[one-shot HSE06 on r²SCAN+rVV10 orbitals and geometries] unsupported 6-cation-layer (001) slab cleaved from ferroelectric o-ZrO2 (Pca21), polar axis c, with 2 × (O added as a peroxide) on each face per 27 Å² cell, faces named by its polarization as cut (remark: not checked against measurements; the film left that phase as it relaxed, and what it became depends on the search; the k-mesh can miss a band edge): ionisation energy (polarization's positive face) = 8.52 eV, ionisation energy (polarization's negative face) = 8.53 eV, electron affinity (polarization's positive face) = 3.91 eV, electron affinity (polarization's negative face) = 3.91 eV, calculated band gap (counting any surface states) = 4.61 eV